short-circuited TiN(111)/Al0.67Sc0.33N(0001)/TiN(111) capacitor with a wurtzite film and Ti-terminated electrodes, 8 cation planes thick, ordered alloy with zigzag chains of the rarer cation, rock-salt TiN strained to fit the film, abrupt single-domain model, with 1/3 N removed for each outermost cation at its top interface, polarized toward the top interface by LDA on r²SCAN+rVV10 geometries (remark: not checked against measurements; the electrode is strained by up to 5.6%; includes any change in the interface's reconstruction) -> energy change from the stoichiometric interface (relative to N2 at 0 K, uncorrected) 3.44 eV per N removed